DFT results

* Cu3Au-type PdCu3, (110)-oriented surface, 2 Cu termination above PdCu: r2SCAN electron work function 4.59 eV
* CaCu5-type SrCu5 [P6/mmm], (0001) surface, ending in 3 Cu over SrCu2: r2SCAN electron work function 4.28 eV
* C15 ScNi2, (111)-oriented surface, half a plane of Sc termination above Ni: r2SCAN electron work function 3.84 eV
* LaMgGa [P-62m], (0001) surface, ending in La3Ga over Mg3Ga2: r2SCAN electron work function 2.86 eV
* MAX-phase Ta2GaC, (0001)-oriented surface, Ga termination above Ta: r2SCAN electron work function 4.45 eV
* EuAgP [P63/mmc, hexagonal], (10-12)-oriented surface, AgP termination above 2 Eu: r2SCAN electron work function 3.27 eV
* BaMgInAl2 [Imm2, orthorhombic], (001)-oriented surface, half a plane of Ba termination above In: r2SCAN electron work function 2.62 eV
* Mg4RhCu [I422, tetragonal], (100)-oriented surface, RhCu termination above 2 Mg: r2SCAN electron work function 4.14 eV
* CeOs4B4 [P42/n], (100) surface, ending in half a plane of Ce over Os: r2SCAN electron work function 3.36 eV
* Co2Ni [Cmcm], (001) surface, ending in Co2Ni over Co2Ni: r2SCAN electron work function 4.96 eV
* VCr3Al2C2 [P3m1], (10-10) surface, ending in Al (out of VCrAl) over 2 Cr (out of Cr2Al) and 2 C: r2SCAN electron work function 4.57 eV
* BaMg2Sn2 [P4/nmm, tetragonal], (001)-oriented surface, Ba termination above Sn, 2 Mg, Sn and Ba: r2SCAN electron work function 1.71 eV
* Ag2NiCr3Se8 [R-3m, rhombohedral], (0001)-oriented surface, Ag termination above 3 Se: r2SCAN electron work function 6.16 eV
* FeCoAl2 [I4/mmm, tetragonal], (101)-oriented surface, Fe termination above Al: r2SCAN electron work function 3.80 eV
* Ni2ZrSn [Fm-3m, cubic], (111)-oriented surface, half a plane of Sn termination above Ni: r2SCAN electron work function 4.67 eV
* V8Cr2Ir [C2/m, monoclinic], (40-3)-oriented surface, V8Cr2Ir termination above V8Cr2Ir: r2SCAN electron work function 4.85 eV
* Cu2CdGeTe2Se2 [Fmm2, orthorhombic], (111)-oriented surface, half a plane of Se termination above Cd: r2SCAN+rVV10 electron work function 4.98 eV
* LuZrSb [I4/mmm, tetragonal], (001)-oriented surface, Lu termination above Sb: r2SCAN electron work function 2.64 eV
* La2Pt3Ge [Pmm2, orthorhombic], (111)-oriented surface, Pt termination above Pt and 2 La: r2SCAN electron work function 3.53 eV
* CuAu-I-type MnPd, (001)-oriented surface, Pd termination above Mn: r2SCAN electron work function 4.58 eV
* Ti7SiN8 [Fm-3m, cubic], (311)-oriented surface, N termination above N (out of 3 N) and Ti3Si: r2SCAN electron work function 3.84 eV
* Zr5Al4 [P63/mcm, hexagonal], (0001)-oriented surface, Zr2Al termination above Zr3Al3: r2SCAN electron work function 3.10 eV
* Ho3Ag4Sn4 [Immm, orthorhombic], (100)-oriented surface, Ho3Ag4Sn4 termination above Ho3Ag4Sn4: r2SCAN electron work function 4.23 eV
* CoGa5 [I4/mcm, tetragonal], (001)-oriented surface, 2 Ga termination above Co: r2SCAN electron work function 4.59 eV
* CaLa2Ag3 [P4/mmm], (100) surface, ending in half a plane of Ag over CaLa2: r2SCAN electron work function 3.52 eV
* Y5Ga3 [P4/ncc, tetragonal], (001)-oriented surface, Ga termination above 4 Y: r2SCAN electron work function 3.84 eV
* TiBi2 [Fddd], (010) surface, ending in half a plane of Ti2Bi2 over Bi: r2SCAN electron work function 3.97 eV
* Ni4Ir3 [I4/mmm, tetragonal], (001)-oriented surface, Ni termination above Ir and Ir: r2SCAN electron work function 4.56 eV
* zirconium silicon sulfide [P4/nmm, tetragonal], (001)-oriented surface, S termination above Zr: r2SCAN electron work function 4.78 eV
* RuPdAl2 [P4/mmm, tetragonal], (100)-oriented surface, half a plane of Al termination above RuPd: r2SCAN electron work function 4.21 eV
* V6MnGa [Pm-3, cubic], (100)-oriented surface, V termination above V2Mn: r2SCAN electron work function 3.82 eV
* VMoAs2 [Pmc21, orthorhombic], (010)-oriented surface, As termination above Mo: r2SCAN electron work function 4.87 eV